Calculated properties

1. IrAl(001)/BaTiO3(001)/IrAl(001) capacitor (P4mm film, Ir-terminated electrodes) under short-circuit boundary conditions, 16 cation planes thick, ending in TiO2 below and BaO above, CsCl-type IrAl strained to fit the film, abrupt single-domain model, polarized away from the top interface: HSE06 band edges on the r²SCAN+rVV10 line-up (remark: this method missed its lab check; the electrode is strained by up to 6.2%; carriers spilled into the film in r2SCAN+rVV10, so barriers and fields reflect a pinned band edge, not the interface) electron barrier (interface that the polarization points away from) 0.18 eV, electron barrier (interface that the polarization points toward) 0.28 eV, hole barrier (interface that the polarization points away from) 3.16 eV, hole barrier (interface that the polarization points toward) 3.05 eV
2. short-circuited Cu(111)/Pca2_1-Hf0.5Zr0.5O2(001)/Cu(111) heterostructure, thickness = 8 cation planes, ordered alloy configuration, misfit strain applied to the fcc Cu electrodes, abrupt interfaces and a single domain assumed, polarization w.r.t. nonpolar cubic fluorite: HSE06 band edges on the r²SCAN+rVV10 line-up (remark: this method missed its lab check) electron barrier (interface that the polarization points away from) 2.45 eV, electron barrier (interface that the polarization points toward) 2.92 eV, hole barrier (interface that the polarization points away from) 3.33 eV, hole barrier (interface that the polarization points toward) 2.86 eV
3. tetragonal BaTiO3(001) film (space group P4mm) between two short-circuited SrO-terminated SrMoO3(001) electrodes, monodomain ferroelectric of 17 cation planes with TiO2 terminations, cubic-perovskite-type SrMoO3 epitaxially strained to it, atomically sharp interfaces: PBEsol on r²SCAN+rVV10 geometries (remark: the same calculation in HSE06 missed its lab check; carriers spilled into the film in r2SCAN+rVV10, so barriers and fields reflect a pinned band edge, not the interface) electron barrier (interface that the polarization points away from) 0.11 eV, electron barrier (interface that the polarization points toward) -0.32 eV, hole barrier (interface that the polarization points away from) 1.70 eV, hole barrier (interface that the polarization points toward) 2.13 eV
4. CoAl(001)/BaTiO3(001)/CoAl(001) capacitor (P4mm film, Co-terminated electrodes) under short-circuit boundary conditions, 17-cation-layer film, TiO2 termination, CsCl-structured CoAl strained to the film lattice, abrupt monodomain model: LDA on r²SCAN+rVV10 geometries (remark: the same calculation in HSE06 missed its lab check; carriers spilled into the film in r2SCAN+rVV10, so barriers and fields reflect a pinned band edge, not the interface) electron barrier (interface that the polarization points away from) 0.41 eV, electron barrier (interface that the polarization points toward) -0.17 eV, hole barrier (interface that the polarization points away from) 1.35 eV, hole barrier (interface that the polarization points toward) 1.93 eV
5. wurtzite ZnO(0001) thin-film capacitor with its top and bottom Pd(111) electrodes shorted together, single-domain film of 8 cation layers, abrupt interfaces, fcc-Pd coherently strained to the film: PBEsol on r²SCAN+rVV10 geometries (remark: the same calculation in HSE06 missed its lab check; sensitive to spin; a band edge is near the Fermi level in r2SCAN+rVV10, so carriers may spill into the film) electron barrier (interface that the polarization points away from) -0.16 eV, electron barrier (interface that the polarization points toward) -0.01 eV, hole barrier (interface that the polarization points away from) 0.87 eV, hole barrier (interface that the polarization points toward) 0.72 eV
6. shorted PbZr0.5Ti0.5O3-based FeCAP (P4mm phase, (001) orientation) with Al(001) electrodes, 17 cation planes thick, ending in PbO, ordered alloy, fcc Al strained to fit the film, abrupt single-domain model: r²SCAN+rVV10 (remark: the same calculation in HSE06 missed its lab check; an electrode reconstructed) electron barrier (interface that the polarization points away from) 1.16 eV, electron barrier (interface that the polarization points toward) 0.45 eV, hole barrier (interface that the polarization points away from) 1.65 eV, hole barrier (interface that the polarization points toward) 2.36 eV
7. short-circuited Ru(0001)/Pca2_1-Hf0.5Zr0.5O2(111)/Ru(0001) heterostructure, tFE = 6 cation layers, ordered cations, hcp-Ru strained to the FE lattice, abrupt monodomain model, P vs. cubic fluorite, 1/2 extra F per outermost cation at the FE/top electrode interface, P_down state: RPBE on r²SCAN+rVV10 geometries (remark: the same calculation in HSE06 missed its lab check) electron barrier (interface that the polarization points away from) 1.57 eV, electron barrier (interface that the polarization points toward) 1.84 eV, hole barrier (interface that the polarization points away from) 2.58 eV, hole barrier (interface that the polarization points toward) 2.31 eV
8. short-circuited W(110)/Pca2_1-Hf0.5Zr0.5O2(001)/W(110) heterostructure, 8 cation planes thick, ordered alloy, bcc W strained to fit the film, abrupt single-domain model, polarization counted from cubic fluorite, with 1/2 O removed and 1/2 F added for each outermost cation at its top interface, polarized toward the top interface: PBEsol on r²SCAN+rVV10 geometries (remark: the same calculation in HSE06 missed its lab check) electron barrier (interface that the polarization points away from) 1.39 eV, electron barrier (interface that the polarization points toward) 1.47 eV, hole barrier (interface that the polarization points away from) 2.66 eV, hole barrier (interface that the polarization points toward) 2.58 eV
9. wurtzite-type Al0.75Sc0.25N(0001) capacitor with N-terminated ZrN(111) electrodes at zero bias, 8 cation monolayers, zigzag-chain minority-cation order, rs-ZrN epitaxially strained to the film, single-domain state: LDA on r²SCAN+rVV10 geometries (remark: the same calculation in HSE06 missed its lab check; an electrode reconstructed; an interface reacted) electron barrier (interface that the polarization points away from) 2.61 eV, electron barrier (interface that the polarization points toward) 2.11 eV, hole barrier (interface that the polarization points away from) 0.71 eV, hole barrier (interface that the polarization points toward) 1.22 eV
10. a shorted capacitor of wurtzite GaN (0001) between Hf-ended HfN(111) electrodes, 8 cation planes thick, rock-salt HfN strained to fit the film, single domain: PBEsol with a finer k-mesh on r²SCAN+rVV10 geometries (remark: the same calculation in HSE06 missed its lab check; an interface reacted; a band edge is near the Fermi level in r2SCAN+rVV10, so carriers may spill into the film; in GaN, electron barriers came out too high and hole barriers too low) electron barrier (interface that the polarization points away from) 1.03 eV, electron barrier (interface that the polarization points toward) -0.11 eV, hole barrier (interface that the polarization points away from) 0.91 eV, hole barrier (interface that the polarization points toward) 2.05 eV
11. a shorted capacitor of wurtzite Al0.67Sc0.33N (0001) between Ir(110) electrodes, 8 cation planes thick, ordered alloy with zigzag chains of the rarer cation, fcc Ir strained to fit the film, abrupt single-domain model: PBEsol with a finer k-mesh on r²SCAN+rVV10 geometries (remark: the same calculation in HSE06 missed its lab check) electron barrier (interface that the polarization points away from) 1.49 eV, electron barrier (interface that the polarization points toward) 0.92 eV, hole barrier (interface that the polarization points away from) 1.16 eV, hole barrier (interface that the polarization points toward) 1.73 eV
12. capacitor stack at 0 V (film: wurtzite Al0.75Sc0.25N (0001), both electrodes: Zr (0001)), thickness: 8 cation planes, alloy ordering: zigzag chains of the minority cation, electrodes: hcp Zr strained to the film, domain state: single: PBEsol on r²SCAN+rVV10 geometries (remark: the same calculation in HSE06 missed its lab check; an interface reacted) electron barrier (interface that the polarization points away from) 0.64 eV, electron barrier (interface that the polarization points toward) 1.47 eV, hole barrier (interface that the polarization points away from) 3.03 eV, hole barrier (interface that the polarization points toward) 2.20 eV